r²SCAN predicts that a tetragonal Pb4Zr3TiO12(103) slab in I4mm has a surface energy of 0.96 J/m².
r²SCAN gives a tetragonal Mg6Zn5In2Sb2O18F2(101) slab in I-4 (remark: may be polar) a surface energy of 1.48 J/m².
r²SCAN gives the (10-1) surface of Ag5Au2In5(SO4)12 in P2/m a surface energy of 0.29 J/m².
r²SCAN gives an orthorhombic Zn3TaN4(010) slab in Pmn2_1 a surface energy of 0.92 J/m².
r2SCAN+rVV10 gives a rhombohedral Ni2SnI6(0001) slab in R3m (remark: may be polar) a surface energy of 0.24 J/m².
r2SCAN+rVV10 gives the (301) surface of PdRuIr2Te8 in P21/m a surface energy of 0.73 J/m².
r2SCAN+rVV10 gives the (108) surface of Rh2Pd6ZnIn7 in P4/mmm a surface energy of 1.26 J/m².
r²SCAN gives the (101) surface of MgPtAl2O6 in P-1 a surface energy of 1.29 J/m².